## α-cristobalite SiO₂(101) surface with 4.9 single silanol groups per nm², band of the antisymmetric Ge-O stretch of OH bonded to Ge (one mode per cell) at the reacting site before the step Ge-O-H* + HfCl4 → Ge-O-HfCl3* + HCl (earlier: GeCl4 binds at O-H and loses Cl as HCl, then H2O replaces the grafted group's Cl with OH, releasing HCl (three times)), 1.6 nm² surface cell
rev-vdW-DF2 results
remark: not checked against measurements
infrared intensity (per cell, field normal to the surface): 68 km/mol